Calculated properties

Task: estimate the ωB97X-D3(BJ) result for gaseous Ru(CO)4(PH3)⁺ (doublet, cation of: tetracarbonyl(phosphine)ruthenium).
Answer: net Hirshfeld charge on the Ru atom 0.24 e, Hirshfeld group charge per coordinated carbonyl 0.11 e, Hirshfeld charge of the phosphine ligand 0.32 e, Hirshfeld N_α − N_β for the Ru atom 0.60, ρ_spin per CO ligand (Hirshfeld) 0.08 and Hirshfeld spin population summed over the atoms of the phosphine ligand 0.09

Task: estimate the LAK ΔSCF on r2SCAN geometries result for an O atom (bonded to 2 Zr at 2.08 to 2.28 Å and 2 Hf at 2.16 to 2.21 Å; 2.4 Å from the defect's centre; 4.1 Å into the orthorhombic Hf0.5Zr0.5O2 from the electrode's outer plane that the polarization points away from) at an O vacancy (3.8 Å into the orthorhombic Hf0.5Zr0.5O2 from the electrode's outer plane that the polarization points away from) in a stack of o-phase Hf₀.₅Zr₀.₅O₂ MIM stack (TiN(111) electrodes, O excess of 5.6 atoms nm⁻²) (remark: atoms' shifts narrowly missed their lab check; one small model of the interface; the oxide has a head-to-head domain wall; the oxide's binding energies are probably too high).
Answer: O 1s binding energy relative to the Fermi level, calibrated to one measured line 531.78 eV

Task: estimate the r2SCAN+rVV10//rev-vdW-DF2 result for the reaction MoO2Cl2(g) + 3 SiH3CH3(g) → MoSi2(s) + SiCl2(g) + 2 CO(g) + 15/2 H2(g) + CH3(g) (remark: this method missed its lab check, putting depositions too far uphill).
Answer: ΔE_elec of reaction 6.27 eV, reaction Gibbs energy at 200 °C with all gaseous species at partial pressures of 1 bar 1.08 eV, reaction Gibbs energy at 300 °C with all gaseous species at partial pressures of 1 bar 0.19 eV and reaction Gibbs energy at 400 °C with all gaseous species at partial pressures of 1 bar -0.71 eV

Q: What does LAK + Boltzmann transport with a constant relaxation time give for Zr₆CuBi₂ (P6̄2m) (relaxed using the r2SCAN functional) (remark: the same calculation in r2SCAN missed its lab check on Hall coefficients for a constant mean free path; so anisotropic that a polycrystal's value can lie far from the mean)?
A: The low-field ordinary Hall constant at 295 K for a field applied along the a direction (positive if hole-like) is 1.29 ×10⁻¹⁰ m³/C, the ordinary weak-field Hall coefficient at 295 K with the field along the c axis (negative for electron-like carriers) is 30.1 ×10⁻¹⁰ m³/C and the directional mean of the ordinary Hall coefficient for ω_cτ ≪ 1 at 295 K (R_H < 0 for electrons) is 10.9 ×10⁻¹⁰ m³/C.

Q: What does RPBE//rev-vdW-DF2 give for the splitting of surface-bound Al(CH₃CH(CH₂)CH₃)F into adsorbed Al(CH₃CH(CH₂)CH₃) and one fluorine adatom on an Al₃Ta(110) slab terminated by aluminum (remark: this method puts whole depositions too far uphill)?
A: The reaction energy at infinite separation of the adsorbed species is 0.58 eV.

Q: What does r2SCAN ΔSCF give for a Ga atom (neighbours O at 1.84, 1.91, 2.07 and 2.20 Å; H at 1.68 Å; nearest metal Zn at 2.91 Å; 1.68 Å from the defect) at an O vacancy holding one H (charge +1; as H on metal; the missing O was bonded to 1 In, 1 Ga and 1 Zn; nearest metals Ga at 1.8 Å, Zn at 1.9 Å, In at 2.2 Å, In at 3.5 Å and Ga at 3.5 Å) in amorphous 2:1:2 indium-gallium-zinc oxide (remark: not checked against measurements; a learned potential made the glass; without the cell's charged background, about 0.2 eV higher per unit of positive charge)?
A: The Ga 2p core-level binding energy shift relative to the Ga average in the defect-free film is 0.28 eV.

Q: What does LDA give for rock salt-type AlN:Ca,Zr (16.7% Ca, 16.7% Zr, relative to all cations) (fully relaxed, single Al₃₂Ca₈Zr₈N₄₈ SQS) (remark: the same calculation in r2SCAN+rVV10 missed its lab check)?
A: The relative energy with respect to the wurtzite phase is 130.1 meV per formula unit.

Task: estimate the HSE06 ΔSCF on r2SCAN+rVV10 geometries result for an F atom (bonded to Nb; F-Nb 1.87 Å; one of 2 alike) of gaseous niobium pentafluoride (NbF5) (isolated gas-phase molecule) (remark: its lab check passed, but lacked some of these elements).
Answer: F 1s binding energy (referenced to the vacuum level, calibrated to one measured line) 692.47 eV and F 1s BE shift (reference: F attached to H in HF vapor) -1.84 eV

Q: What does RPBE//rev-vdW-DF2 give for BO adsorbed on Ir(111) (remark: the same calculation in rev-vdW-DF2 missed its lab check)?
A: The energy of formation from BH₃(g), H₂O(g) and H₂(g) is -1.67 eV.

Q: What does HISS give for O at an interstitial site in amorphous In-Ga-Zn oxide (In:Ga:Zn = 1:2:1 at. ratio) (site hosting a peroxide anion at net defect charge 0, cation–O distances 1.87 Å (Ga) and 2.22 Å (Zn) for one atom, 1.96 Å (Zn) and 2.15 Å (In) for the other) (remark: a learned potential made the glass; not checked against measurements, and a related check on crystals missed; one site in one model)?
A: The (2−/0) charge transition level below the CBM is 1.42 eV and the (2−/0) charge transition level above the VBM is 2.35 eV.

Q: What does RPBE give for an adsorbed Ca atom on Ca-terminated CaSi(110) (CrB structure) (bulk-truncated surface, most stable termination) (remark: the same calculation in r2SCAN missed its lab check on pure metals' adatoms; this ideal face wouldn't be stable in equilibrium)?
A: The energy barrier to migration parallel to [001] is 0.70 eV and the migration barrier across [001] is 0.75 eV.

Task: estimate the r2SCAN-D4//PBE0-D3(BJ) result for the gas-phase reaction Zn(C2H5)Cl → ZnHCl + C2H4 (remark: not checked against measurements).
Answer: ΔH_r(T = 298 K) 112.8 kJ/mol

Task: estimate the r2SCAN result for the 15 O atoms (those within 4 Å of the defect) at an O vacancy holding one H (charge +1; as H on metal; the missing O was bonded to 1 In, 1 Ga and 1 Zn; nearest metals In at 2.1 Å, Zn at 2.4 Å, Ga at 3.3 Å, In at 3.5 Å and Zn at 3.7 Å) in low-density a-InGaZnO₄ (ρ = 5.24 g/cm³) (remark: not checked against measurements; a learned potential made the glass; includes a lasting rearrangement of the glass; without the cell's charged background, about 0.2 eV higher per unit of positive charge).
Answer: mean initial-state O 1s core-level shift (CLS) in binding energy vs. the same atoms without the defect -0.05 eV

Q: What does HSE06 on r2SCAN+rVV10 geometries give for polar orthorhombic (Pca21) HfO2 with Y on 12.5% of the cation sites and compensating vacancies on 3.12% of the O sites ((001) film at 0% biaxial strain, one quasi-random Hf28Y4O62 cell) (remark: not checked against measurements)?
A: The calculated bandgap (counting any defect levels) is 5.4 eV.

Task: estimate the r2SCAN result for an O atom (bonded to 3 Ga; 3.10 Å from the defect) at interstitial H (charge +1; as a hydroxyl; nearest metals Ga at 2.4 Å, Ga at 2.5 Å, Ga at 2.6 Å, Ga at 2.7 Å and Ga at 3.2 Å) in amorphous Ga2O3 (remark: such values missed their lab check; a learned potential made the glass).
Answer: ¹⁷O quadrupole coupling constant (C_Q) 5.33 MHz and EFG asymmetry parameter η 0.35

Task: estimate the ωB97M-V/SMD//B3LYP-D4 result for the cleavage of the Si–O bond by NH₃ in water for the SiF₃-OSiH₃ cluster model of SiO₂ (associative attack at 1 molar etchant, with 3 more water molecules included explicitly) (remark: this method missed its lab check; no saddle was found, so a constrained structure stands in for it).
Answer: ΔG_TS1 relative to the sum of the isolated reactants (Si–O bond making, T = 25 °C) 32.6 kJ/mol